Calculated properties

With band alignment in G0W0 (on r²SCAN's bands), we obtain for the Na2HgF4 (001) surface in I4_1/amd a G0W0 ionization potential of the most stable surface of 8.81 eV and an E_vac − E_CBM (G_0W_0) of 2.99 eV.

With DFT (r2SCAN), we obtain for chlorine at an interstitial site (Cl_i) in Ba2ZnGa in P2_1/m a binding energy of an extra chlorine atom to the host lattice of 3.05 eV, a volume change on inserting one Cl atom of 26.8 Å³ and a change in total magnetic moment of the cell on adding one Cl atom of -1.74 Bohr magnetons.

With DFT (r2SCAN), we obtain for the Ga2Ti2O7 (001) surface in P2/m an E_surf of 0.87 J/m2.

Calculations on ZrFe2Si2 in I4/mmm with DFT (r2SCAN) yield a shear modulus of 82 GPa and an E-modulus of 210 GPa.

With r²SCANh, we obtain for HgZn11Mo12O48 in C2 a calculated band gap including spin-orbit coupling of 3.17 eV, a crystallographic density D_x of 5.95 g cm⁻³ and an energy relative to the most stable decomposition products of 12 meV/atom.

With the study of a defect (r²SCAN, against HSE06's band edges, with one trapped carrier's self-interaction removed), we obtain for a lithium-for-germanium substitution (LiGe) in pyrite-type GeN2 a ΔH_f of the defect at E_F = E_VBM + E_g/2 in its most favorable growth limit of 0.81 eV.

With DFT (r2SCAN), we obtain for the carbon self-interstitial (C_i) in Zr2V2C3 in C2/m a binding energy of an extra carbon atom to the host lattice of -0.06 eV, a volume change on inserting one C atom of 1.3 Å³ and a change in total magnetic moment of the cell on adding one C atom of 0.00 Bohr magnetons.

With r²SCAN+rVV10, we obtain for Cs2Pd3Se4 in Fmmm a formation enthalpy of -0.86 eV atom⁻¹.

Calculations on Ti3NbP3 in Pm-3m with DFT (r2SCAN) yield a maximum local magnetic moment of 0.42 Bohr magnetons, a magnetisation μ_0M of 0.17 T, a magnitude of the spin polarization at the Fermi level of 30 % and a lowest energy among non-FM spin configurations, referenced to FM of 10.1 meV per magnetic atom.

Calculations on PbTiO4 in I4_1md with DFT (r2SCAN) yield a volume per atom of 12.2 Å³ per atom.

Calculations on Sr3CaAg4 in Pm with DFT (r2SCAN) yield a shear modulus of 15 GPa and an E-modulus of 38 GPa.

With DFT (r2SCAN), we obtain for NdScSb in I4/mmm a bulk elastic modulus of 70 GPa.

Calculations on HoNi5Zn7 in Imm2 with DFT (r2SCAN) yield a shear modulus of 56 GPa and an E-modulus of 147 GPa.

With DFT (r2SCAN), we obtain for Ca2Pt7InAs3 in I-4m2 a calculated band-gap energy of 0.00 eV.

Calculations on nitrogen at an interstitial site (N_i) in Sr4Bi2O in I4mm with r²SCAN+rVV10, against HSE06's band edges yield an acceptor energy level E_A measured from the top of the valence band of 0.36 eV and a trap depth of the deepest defect level, relative to the nearest band edge of 0.36 eV.

Calculations on ScPt8 in I4/mmm with DFT (PBEsol) yield a net magnetic moment μ of 0.00 μB/atom.

With r²SCAN+rVV10, we obtain for NO3Br (bromine nitrate) in P2_12_12_1 a net magnetic moment μ of 0.00 μB/atom.

Calculations on MnCr2Se4 in C2/m with DFT (r2SCAN) yield a maximum local magnetic moment of 4.30 Bohr magnetons, a magnetisation μ_0M of 0.00 T and a lowest energy among non-FM spin configurations, referenced to FM of -8 meV per magnetic atom.

With r²SCAN0, we obtain for Ca16HfZr15O48 in P-1 a formation enthalpy of -3.65 eV atom⁻¹.

With G0W0 from r²SCAN, we obtain for SrEr2O4 in Pnma (atoms: as cut, against: water) (remark: 4f levels left out) a bandgap calculated with G0W0 of 6.17 eV.

With DD-r²SCANH with spin-orbit coupling, we obtain for Ba2AgScO4 in P4/mmm a smallest vertical gap relative to the band gap E_g, both from DD-r2SCANH of 0.19 eV.

Calculations on orthorhombic LaYO3 in Pnma with hybrid DFT (HSE06) yield a calculated band-gap energy of 6.31 eV.

With DFT (PBEsol), we obtain for Ti4RuHg in P4/mmm a net magnetic moment μ of 0.00 μB/atom.

With hybrid DFT (HSE06), we obtain for rock-salt TlCl in Fm-3m a calculated lowest direct bandgap of 3.03 eV and a calculated band gap including spin-orbit coupling of 2.81 eV. As measured, TlCl (CsCl structure, Pm-3m) has a band gap of 3.25 eV (4.2 K, indirect, X6+ to R6-). As measured, TlCl (Pm-3m) has a smallest direct gap of 3.42 eV.

Calculations on CeSiO4 (cerium(IV) silicate) in I4_1/amd (element: O, hole: whole) with r²SCAN, with a whole hole yield an O K-edge E_0 (first inflection, FCH) of 529.4 eV, an energy of the first absorption maximum at the oxygen K edge in the full-core-hole (FCH) approximation of 529.8 eV, a σ_abs at the first O K-edge XAS peak (FCH) of 0.323 Mb and an energy of the strongest O K-edge peak (full core hole) of 535.7 eV.

Calculations on NiFe2Se4 in C2/m with DFT (r2SCAN) yield a formation enthalpy of -0.30 eV atom⁻¹.

Calculations on hydrogen at an interstitial site (H_i) in ScNiP in Pnma with DFT (r2SCAN) yield a binding energy of an extra hydrogen atom to the host lattice of -0.69 eV, a volume change on inserting one H atom of 2.5 Å³ and a change in total magnetic moment of the cell on adding one H atom of 0.00 Bohr magnetons.

Calculations on Zr5RuSb2 in I4/mcm with DFT (r2SCAN) yield a crystallographic density D_x of 7.66 g cm⁻³, an energy relative to the most stable decomposition products of 74 meV/atom, an atomisation energy per atom of 5.64 eV atom⁻¹ and an electronic density of states at the Fermi level N(E_F) of 0.96 per eV per atom.

With DFT (r2SCAN), we obtain for LaPtI in P-3m1 (non-spin-polarized) a volume per atom of 33.8 Å³ per atom.

With hybrid DFT (HSE06), we obtain for Cu2MgGeSe4 in I-4 a calculated band-gap energy of 1.26 eV.

With r²SCAN+rVV10, we obtain for Tb3GaTe2 in Immm (remark: 4f moments left out) a net magnetic moment μ of 0.00 μB/atom.

With r²SCAN+U, we obtain for BaNi3V2O8(OH)2 in R-3m a maximum local magnetic moment of 1.67 Bohr magnetons, a magnetisation μ_0M of 0.00 T and a lowest energy among non-FM spin configurations, referenced to FM of -1 meV per magnetic atom.